{"formula": "Ba3La2PuTe6", "sg": "C2/m, no. 12", "xc": "r²SCAN+rVV10", "computed band gap [eV]": 0.00}
{"formula": "C4H4N6S4Zn", "sg": "P212121", "xc": "r²SCAN+rVV10", "mean Bader basin volume (Zn) [Å³]": 12.4, "mean Bader basin volume (C) [Å³]": 7.5, "mean Bader basin volume (N) [Å³]": 14.4, "mean Bader basin volume (H) [Å³]": 3.0, "mean Bader basin volume (S) [Å³]": 26.3}
{"formula": "F5PuRb", "sg": "P-1, no. 2", "xc": "r²SCAN+U", "magnetisation [T]": 0.40}
{"formula": "PSScSe3", "sg": "P-1, no. 2", "xc": "r²SCAN+rVV10", "mean Bader charge (Sc) [e]": 1.80, "mean Bader charge (P) [e]": 0.83, "mean Bader charge (Se) [e]": -0.60, "mean Bader charge (S) [e]": -0.84}
{"formula": "tetragonal Mo5Si3", "sg": "I4/mcm", "xc": "DFT (r2SCAN)", "states at the Fermi level [per eV per atom]": 0.50}
{"formula": "Cs3InO3", "sg": "C2/m, no. 12", "xc": "r²SCAN+rVV10", "computed band gap [eV]": 2.74}
{"formula": "antimony(III) azide", "sg": "P-1, no. 2", "xc": "r²SCAN+rVV10", "formation energy [eV per atom]": 0.57}
{"formula": "Cl7Rb3Ru", "sg": "P4/mbm, no. 127", "xc": "r²SCAN+rVV10", "mean Bader charge (Rb) [e]": 0.88, "mean Bader charge (Ru) [e]": 1.43, "mean Bader charge (Cl) [e]": -0.58}
{"formula": "Mg2Pt3Si5", "sg": "Cmc2_1, no. 36", "xc": "DFT (r2SCAN)", "absorption of a small sphere in water (400 to 700 nm) [μm²/μm³]": 14, "absorption of a small sphere in water (700 to 1350 nm) [μm²/μm³]": 5.7}
{"formula": "AgPt2Te3", "sg": "P-3m1", "xc": "DFT (r2SCAN)", "reflectance (450 nm) [%]": 53, "reflectance (550 nm) [%]": 56, "reflectance (633 nm) [%]": 54, "reflectance (650 nm) [%]": 54}
{"formula": "BCu2Pd3", "sg": "Cmmm, no. 65", "xc": "DFT (r2SCAN)", "field gradient Vzz (Cu) [×10²¹ V/m²]": 1.00, "field gradient's asymmetry (Cu)": 0.59, "quadrupole coupling size (Cu) [MHz]": 5.32, "highest NQR line (Cu) [MHz]": 2.81, "field gradient Vzz (B) [×10²¹ V/m²]": -0.41, "field gradient's asymmetry (B)": 0.78}
{"formula": "Ta3B2As", "sg": "P63/mmc", "xc": "DFT (r2SCAN)", "states at Fermi level with spin-orbit coupling [per eV per atom]": 0.18}